Computed values

LaSc3As4Te4 (space group Pm) was studied in r2SCAN, where its atomic volume equals 24.2 Å^3/atom.